DFT results

Compound & Space group & System & Functional & Result & observed \\
\hline
AgSSb & Pnma & - & r²SCAN & polycrystalline transverse sound velocity 1.508 km s⁻¹; Debye temperature from elastic constants 168.8 K & - \\
OScSi & R3̄m & - & MACE-MPA-0 (machine-learned potential) & volume 14.9 A^3/atom & - \\
AlO₆Pb₂Ta & I4/m & at p = 6 GPa & HSE06 & lattice constant a 5.488 Å; c 7.762 Å; theoretical density 10.21 g/cm^3; average distance from each atom to its closest neighbor 2.080 Å; mean distance between the aluminum site and the 6 closest atoms 1.906 Å & - \\
BCr & P6₃/mmc & - & MACE-MPA-0 (machine-learned potential) & formation energy per atom 0.05 eV/atom & BCr (orthorhombic, Cmcm): formation enthalpy = -75.4 kJ/mol \\
WFeNi6 & P4/mmm & at 7.5 GPa & LDA & total magnetic moment per atom 0.55 μB/atom & - \\
Ag₃C₆CdKN₆ & P312 & +0.5% biaxial strain parallel to (0001) & HSE06 & calculated direct band gap 3.514 eV & - \\
Hf₃N₆Ta₂Ti & P3m1 & - & SOGGA & volume 10.6 A^3/atom & - \\
N₄Sc₂TaZr & P2/m & uniaxially strained by +2.25% along [001] & PBEsol & calculated E_g 0.00 eV & - \\